Computed values

Formula	System	Theory	Remark	Result
a free-standing (100) film of 8 cation layers cut from tetragonal (P42/nmc) HfO2	indexed on a 3.6 × 3.6 × 5.2 Å cell, with 2 H2O taken up on each face per 37 Å² cell	r²SCAN+rVV10	not checked against measurements; sensitive to the arrangement of H; the k-mesh can miss a band edge	average ionization potential of the two surfaces 5.41 eV; mean of the top- and bottom-surface EAs 0.82 eV; theoretical electronic band gap (counting any surface states) 4.6 eV
isolated slab with 5 metal-atom layers built from bulk ferroelectric Pca21 ZrO2 in the (111) orientation	P_s along c, 2 × (F⁻ adsorbed on the + face, F replacing O on the − face) per cell of area 46 Å²	r²SCAN+rVV10	not checked against measurements; the k-mesh can miss a band edge	ionization energy at the positive polar face 6.66 eV; ionization potential of the negatively polarized surface 6.64 eV; P+ surface electron affinity 2.41 eV; E_ea (negatively polarised face) 2.40 eV; theoretical electronic band gap (counting any surface states) 4.2 eV